Simulation summary

formula; system; theory; remark; isotropic ²⁷Al hyperfine coupling a [MHz]; axial ²⁷Al hyperfine coupling b (A∥ = a + 2b) [MHz]
w-AlN; Ge atom occupying an Al lattice site next to an Y atom occupying an Al lattice site, charge 0, spin 1/2, about C1 symmetry, nucleus: Al with 4 N at 1.87 to 1.90 Å, 3.17 Å from the atom with the most spin; DD-PBE0 on HSE06 geometries; "this charge is never the stable one; the isotropic part lacks core polarization"; 20.7; 1.66